Task: estimate the r²SCAN+SOC result for hexagonal close-packed Ru (remark: not checked against measurements).
Answer: A_FS (sum of spin-up and spin-down) 65.8 Å⁻², Fermi velocity averaged over the Fermi surface 7.50 ×10⁵ m/s and g(E_F), electronic density of states per atom at the Fermi level 0.772 states/(eV atom)

Task: estimate the TASK result for B19 RhMo in Pmma, no. 51 (remark: not checked against measurements; the lattice has imaginary phonons at 295 K in one or more functionals).
Answer: A_FS (sum of spin-up and spin-down) 49.0 Å⁻², Fermi velocity averaged over the Fermi surface 6.70 ×10⁵ m/s and g(E_F), electronic density of states per atom at the Fermi level 0.706 states/(eV atom)

Q: What does RPBE give for Pd2Nb in Immm, no. 71 (remark: not checked against measurements)?
A: The A_FS (sum of spin-up and spin-down) is 34.7 Å⁻², the Fermi velocity averaged over the Fermi surface is 5.63 ×10⁵ m/s and the g(E_F), electronic density of states per atom at the Fermi level is 0.653 states/(eV atom).

Q: What does TASK give for Cu in Fm-3m (remark: not checked against measurements)?
A: The A_FS (sum of spin-up and spin-down) is 46.5 Å⁻², the Fermi velocity averaged over the Fermi surface is 12.2 ×10⁵ m/s and the g(E_F), electronic density of states per atom at the Fermi level is 0.268 states/(eV atom).

Task: estimate the RPBE result for α′-InAg3 (remark: not checked against measurements).
Answer: A_FS (sum of spin-up and spin-down) 32.2 Å⁻², Fermi velocity averaged over the Fermi surface 12.7 ×10⁵ m/s and g(E_F), electronic density of states per atom at the Fermi level 0.326 states/(eV atom)

Task: estimate the PBEsol result for NiBe in Pm-3m (remark: not checked against measurements; the lattice has imaginary phonons at 295 K in one or more functionals).
Answer: A_FS (sum of spin-up and spin-down) 42.7 Å⁻², Fermi velocity averaged over the Fermi surface 6.26 ×10⁵ m/s and g(E_F), electronic density of states per atom at the Fermi level 0.656 states/(eV atom)

Q: What does r2SCAN give for Ga3Ni5 in Cmmm, no. 65 (with lattice parameters ordered a < b) (remark: not checked against measurements)?
A: The A_FS (sum of spin-up and spin-down) is 23.5 Å⁻², the Fermi velocity averaged over the Fermi surface is 4.40 ×10⁵ m/s and the g(E_F), electronic density of states per atom at the Fermi level is 0.470 states/(eV atom).

Task: estimate the HSE06 result for SnCuMg in F-43m, no. 216 (remark: not checked against measurements).
Answer: A_FS (sum of spin-up and spin-down) 28.6 Å⁻², Fermi velocity averaged over the Fermi surface 12.3 ×10⁵ m/s and g(E_F), electronic density of states per atom at the Fermi level 0.294 states/(eV atom)

Q: What does r2SCAN give for Zr2Si in I4/mcm, no. 140 (remark: not checked against measurements)?
A: The A_FS (sum of spin-up and spin-down) is 15.9 Å⁻², the Fermi velocity averaged over the Fermi surface is 4.98 ×10⁵ m/s and the g(E_F), electronic density of states per atom at the Fermi level is 0.438 states/(eV atom).

Task: estimate the HSE06 result for B2 AlRu (remark: not checked against measurements; this method has a lower state, which isn't used).
Answer: A_FS (sum of spin-up and spin-down) 52.7 Å⁻², Fermi velocity averaged over the Fermi surface 8.68 ×10⁵ m/s and g(E_F), electronic density of states per atom at the Fermi level 0.685 states/(eV atom)

Task: estimate the LAK result for Ga2RuLi in Fm-3m, no. 225 (remark: not checked against measurements).
Answer: A_FS (sum of spin-up and spin-down) 34.7 Å⁻², Fermi velocity averaged over the Fermi surface 8.10 ×10⁵ m/s and g(E_F), electronic density of states per atom at the Fermi level 0.386 states/(eV atom)

Task: estimate the RPBE result for PdCd in P4/mmm (remark: not checked against measurements).
Answer: A_FS (sum of spin-up and spin-down) 24.8 Å⁻², Fermi velocity averaged over the Fermi surface 11.4 ×10⁵ m/s and g(E_F), electronic density of states per atom at the Fermi level 0.260 states/(eV atom)

Q: What does RPBE give for Pt8Ti in I4/mmm, no. 139 (remark: not checked against measurements)?
A: The A_FS (sum of spin-up and spin-down) is 39.6 Å⁻², the Fermi velocity averaged over the Fermi surface is 4.98 ×10⁵ m/s and the g(E_F), electronic density of states per atom at the Fermi level is 1.08 states/(eV atom).

Q: What does LAK give for cubic Laves phase LaAl2 (remark: not checked against measurements)?
A: The A_FS (sum of spin-up and spin-down) is 18.2 Å⁻², the Fermi velocity averaged over the Fermi surface is 4.86 ×10⁵ m/s and the g(E_F), electronic density of states per atom at the Fermi level is 0.604 states/(eV atom).

Q: What does RPBE give for In2Au in Fm-3m, no. 225 (remark: not checked against measurements)?
A: The A_FS (sum of spin-up and spin-down) is 25.4 Å⁻², the Fermi velocity averaged over the Fermi surface is 11.8 ×10⁵ m/s and the g(E_F), electronic density of states per atom at the Fermi level is 0.359 states/(eV atom).

Task: estimate the HSE06 result for ReAl6 in Cmcm, no. 63 (remark: not checked against measurements).
Answer: A_FS (sum of spin-up and spin-down) 10.2 Å⁻², Fermi velocity averaged over the Fermi surface 6.79 ×10⁵ m/s and g(E_F), electronic density of states per atom at the Fermi level 0.167 states/(eV atom)

Q: What does TASK give for Al3Zr4 in P6/mmm, no. 191 (remark: not checked against measurements)?
A: The A_FS (sum of spin-up and spin-down) is 16.9 Å⁻², the Fermi velocity averaged over the Fermi surface is 5.99 ×10⁵ m/s and the g(E_F), electronic density of states per atom at the Fermi level is 0.390 states/(eV atom).

Task: estimate the TASK result for LiPtGa2 in Fm-3m (remark: not checked against measurements).
Answer: A_FS (sum of spin-up and spin-down) 29.0 Å⁻², Fermi velocity averaged over the Fermi surface 12.5 ×10⁵ m/s and g(E_F), electronic density of states per atom at the Fermi level 0.229 states/(eV atom)

Task: estimate the LAK result for L21 AlScPd2 (remark: not checked against measurements; the lattice has imaginary phonons at 295 K in one or more functionals).
Answer: A_FS (sum of spin-up and spin-down) 31.9 Å⁻², Fermi velocity averaged over the Fermi surface 6.85 ×10⁵ m/s and g(E_F), electronic density of states per atom at the Fermi level 0.471 states/(eV atom)

Q: What does LAK give for Rh2Si in Pnma, no. 62 (remark: not checked against measurements)?
A: The A_FS (sum of spin-up and spin-down) is 21.5 Å⁻², the Fermi velocity averaged over the Fermi surface is 2.84 ×10⁵ m/s and the g(E_F), electronic density of states per atom at the Fermi level is 0.758 states/(eV atom).

Q: What does r²SCAN+SOC give for rock-salt HfN (remark: not checked against measurements)?
A: The A_FS (sum of spin-up and spin-down) is 45.3 Å⁻², the Fermi velocity averaged over the Fermi surface is 11.7 ×10⁵ m/s and the g(E_F), electronic density of states per atom at the Fermi level is 0.296 states/(eV atom).

Task: estimate the LAK result for Cu2CaGe2 in I4/mmm, no. 139 (remark: not checked against measurements).
Answer: A_FS (sum of spin-up and spin-down) 24.3 Å⁻², Fermi velocity averaged over the Fermi surface 9.13 ×10⁵ m/s and g(E_F), electronic density of states per atom at the Fermi level 0.290 states/(eV atom)

Q: What does PBEsol give for LiB in P63/mmc, no. 194 (remark: not checked against measurements; the lattice has imaginary phonons at 295 K in one or more functionals)?
A: The A_FS (sum of spin-up and spin-down) is 17.4 Å⁻², the Fermi velocity averaged over the Fermi surface is 8.07 ×10⁵ m/s and the g(E_F), electronic density of states per atom at the Fermi level is 0.189 states/(eV atom).

Q: What does HSE06 give for MoTaN in P4/nmm, no. 129 (remark: not checked against measurements; the lattice has imaginary phonons at 295 K in one or more functionals)?
A: The A_FS (sum of spin-up and spin-down) is 22.5 Å⁻², the Fermi velocity averaged over the Fermi surface is 9.54 ×10⁵ m/s and the g(E_F), electronic density of states per atom at the Fermi level is 0.193 states/(eV atom).